Task: estimate the HSE06 hybrid DFT result for substitutional C on the O site near the a-SiO2/a-InGaZnO4 interface, model 2 (3.4 Å into the amorphous InGaZnO4 from interface 2) (remark: one site in one model; one charge is only metastable; the glass itself may hold the carrier; includes a wider rearrangement of the stack; this method missed its lab check).
Answer: transition level above valence band of amorphous InGaZnO4 (+2/+1) 3.19 eV and transition level above valence band of amorphous InGaZnO4 (0/-1) 2.63 eV